First-principles data

We ran r2SCAN+rVV10 on the polar Pca2₁ phase of ZrO<sub>2</sub> with 3.12 cat.% La and 3.12 cat.% Nb (fully relaxed, one Zr<sub>30</sub>LaNbO<sub>64</sub> special quasirandom structure (SQS), single-domain, x_1 along the long axis and x_3 along P, with P referenced to fluorite) (remark: not checked against measurements) and found that its elastic stiffness coefficient c44 (Voigt notation) is 85 GPa, its elastic stiffness coefficient c55 (Voigt notation) is 85 GPa and its elastic stiffness coefficient c66 (Voigt notation) is 121 GPa. We ran r2SCAN-D4//ωB97X-D3(BJ) on gaseous SiH2(NHtBu) (name: (tert-butylamido)dihydridosilicon) (remark: not checked against measurements) and found that its IP_vert is 7.10 eV, its IE_ad is 6.33 eV, its vertical EA is 0.20 eV, its EA (adiabatic) is 0.95 eV and its anion vertical detachment energy is 1.67 eV. When the rearranged hydroxylated (OH-terminated) hexagonal La<sub>2</sub>O<sub>3</sub>(0001) surface at an adsorbed HCl coverage of 5.0 nm⁻² (1.20 nm² surface cell) is calculated with RPBE//r2SCAN+rVV10 (remark: a rebuilt layer, which a real surface needn't reach), the modification-induced vacuum level shift, measured against the potential deep inside the slab is 3.02 eV. When the gas-phase dissociative ionization e⁻ + IrCp(CO)(N2) → IrCp(N2)⁺ + CO + 2 e⁻ is calculated with ωB97M-V//ωB97X-D3(BJ) (remark: not checked against measurements; far from the other functionals), the thermodynamic energy threshold E<sub>thr</sub> at 0 K is 9.22 eV.